CoRu5NbTa (space group #123), Fe-for-Co substitution, 1-in-4 replacement / BEEF-vdW / density of states within about 0.4 eV of the Fermi level: 1.107 states/eV per atom / spin polarisation near the Fermi level: 0.61 % / largest spin moment on one atom: 1.905 μB
Zn2Au3Pd7 (space group #69), Ag-for-Zn substitution, 1-in-6 replacement / vdW-DF3-opt1 / density of states within about 0.4 eV of the Fermi level: 0.759 states/eV per atom
SnCdCu2Se2Te2 (space group #42), Ag-for-Cu substitution, 1-in-8 replacement / optB88-vdW / density of states within about 0.4 eV of the Fermi level: 0.161 states/eV per atom
Sn3CuPd4Sr2 (space group #115) / r2SCAN+D3(BJ)-ATM / density of states within about 0.4 eV of the Fermi level: 0.488 states/eV per atom
Ag2Cu3NiSn2 (space group Pm), neutral Ni vacancy, 32-atom cell / r2SCAN+rVV10 / density of states within about 0.4 eV of the Fermi level: 0.348 states/eV per atom
YAuBi2 (space group P4/mmm), Pb substituting for Bi, 1 in 16 / HISS / density of states within about 0.4 eV of the Fermi level: 0.396 states/eV per atom
Pt4La3Ge2 (space group #12), neutral Ge interstitial, 27-atom host supercell / BEEF-vdW / density of states within about 0.4 eV of the Fermi level: 0.563 states/eV per atom
TiMo5Pt2 (space group P-4m2), neutral H interstitial, 32-atom cell / MS1 / density of states within about 0.4 eV of the Fermi level: 0.930 states/eV per atom
Ga2InZr2 (space group #127) / HSE / density of states within about 0.4 eV of the Fermi level: 0.354 states/eV per atom
GaZr4C2P (space group #187), Hf-for-Zr substitution (site 2 of 2), doped with 6.25% hafnium / r²SCAN / density of states within about 0.4 eV of the Fermi level: 0.355 states/eV per atom
Ge2BiInTe5 (space group #156), Ga-for-In substitution, 1-in-4 replacement / rVV10 / density of states within about 0.4 eV of the Fermi level: 0.330 states/eV per atom
Pd2Ge (space group #157), Sb-for-Pd substitution (11-fold site), 1-in-18 replacement / r²SCAN / density of states within about 0.4 eV of the Fermi level: 0.253 states/eV per atom
Mo2TiSe6 (space group #156), As-for-Se substitution (site 6 of 6), 1-in-24 replacement / r2SCAN+rVV10 / density of states within about 0.4 eV of the Fermi level: 0.295 states/eV per atom
MoTa3As4P4 (space group #8) / HSE / density of states within about 0.4 eV of the Fermi level: 0.215 states/eV per atom
AlPdMg5 (space group #123) / HSE / density of states within about 0.4 eV of the Fermi level: 0.300 states/eV per atom
Cu2Ni7 (space group #162), neutral Cu vacancy, 27-atom host supercell / r²SCAN / density of states within about 0.4 eV of the Fermi level: 1.071 states/eV per atom / spin polarisation near the Fermi level: -70.42 % / net spin moment of the cell: 14.41 μB / largest spin moment on one atom: 0.791 μB
Lu3TlC (space group Pm-3m), Si substituting for C, 1 in 8 / TM (remark: doubtful) / density of states within about 0.4 eV of the Fermi level: 0.299 states/eV per atom
Pt3MnSb8 (space group #148), neutral Sb vacancy (next to 3 Pt and 1 Sb), 24-atom host supercell / r²SCAN (remark: not the ground state) / density of states within about 0.4 eV of the Fermi level: 0.275 states/eV per atom / spin polarisation near the Fermi level: 7.57 % / net spin moment of the cell: 6.917 μB / largest spin moment on one atom: 3.637 μB
La2Rh3Al (space group R-3m), neutral Al-on-Rh antisite, 24-atom cell / GGA-PBEsol / density of states within about 0.4 eV of the Fermi level: 0.535 states/eV per atom
Ca2Ni4InSi3 (space group P-4m2), neutral Si-on-Ni antisite (site 3 of 3), 30-atom cell / HSEsol / density of states within about 0.4 eV of the Fermi level: 0.374 states/eV per atom
CaPd6Cu6 (space group C2/m) / HSE / density of states within about 0.4 eV of the Fermi level: 0.210 states/eV per atom
Hf3Ge (space group #1) / vdW-DF2 / density of states within about 0.4 eV of the Fermi level: 0.879 states/eV per atom
ZrNi5As (space group P4/mmm), Sn substituting for As, 1 in 4 / HSE / density of states within about 0.4 eV of the Fermi level: 0.273 states/eV per atom
Co2Fe (space group #164) / r2SCAN+rVV10 / density of states within about 0.4 eV of the Fermi level: 0.746 states/eV per atom / spin polarisation near the Fermi level: -63.35 % / largest spin moment on one atom: 3.013 μB
L12 SnPt3 (space group #221), Al-for-Sn substitution, 1-in-8 replacement / GGA-PBEsol / density of states within about 0.4 eV of the Fermi level: 0.371 states/eV per atom
Ga4CuRh3Sr2 (space group #115), neutral Ga on the Rh site (5-fold site), 30-atom host supercell / r²SCAN / density of states within about 0.4 eV of the Fermi level: 0.491 states/eV per atom
Cu2AgI4 (space group #82), neutral Cu on the Ag site, 35-atom host supercell / BLYP / density of states within about 0.4 eV of the Fermi level: 0.770 states/eV per atom
Co6NbTi (space group #187) / r²SCAN / density of states within about 0.4 eV of the Fermi level: 1.040 states/eV per atom
hcp In (space group P63/mmc) / r²SCAN / density of states within about 0.4 eV of the Fermi level: 0.455 states/eV per atom
La3NiCu3 (space group P-1), Pt substituting for Cu (next to 2 Cu), 1 in 12 / HSE / density of states within about 0.4 eV of the Fermi level: 0.570 states/eV per atom
Al6Fe (space group #63), Na-for-Al substitution (site 2 of 3), 1-in-24 replacement / MS-B86bl / density of states within about 0.4 eV of the Fermi level: 0.291 states/eV per atom
Hf4Se7Te (space group #156) / rev-vdW-DF2 / density of states within about 0.4 eV of the Fermi level: 0.179 states/eV per atom